Calculated properties

[r2SCAN+rVV10] BaSrAu2Sb2 in P-6m2: net magnetic moment μ = 0.00 μ_B/atom
[r2SCAN] SrCa₂Tl₃ in No. 123: net magnetic moment μ = 0.00 μ_B/atom
[r2SCAN] ThB₂C in No. 51: net magnetic moment μ = 0.00 μ_B/atom
[r2SCAN] cubic calcium metasilicate perovskite: net magnetic moment μ = 0.00 μ_B/atom
[r2SCAN] NaZn₄Sb₃ in No. 194: net magnetic moment μ = 0.00 μ_B/atom
[r2SCAN] AlGe₃Si₆ in No. 44: net magnetic moment μ = 0.00 μ_B/atom
[r2SCAN+rVV10] RbInAl₂Te₅ in No. 8: net magnetic moment μ = 0.00 μ_B/atom
[r2SCAN] ZrTa₂Tc₂Os in No. 164: net magnetic moment μ = 0.00 μ_B/atom